DFT results

InGaZnO4 (amorphous), Zn atom (with a share of the trapped electrons; neighbours O at 1.99, 1.99 and 2.17 Å; nearest metal Ga at 2.43 Å; 4.09 Å from the defect) at interstitial H (charge -1; as a hydroxyl; nearest metals In at 2.5 Å, Ga at 2.6 Å, Ga at 2.7 Å, In at 2.8 Å and Ga at 2.9 Å) by r²SCAN (remark: a learned potential made the glass; metals trap two of the electrons, and in HSE06 such forms are almost never as stable as charge +1) -> change in atomic-sphere s occupancy Δn_s (same atom, with the defect minus without) 0.07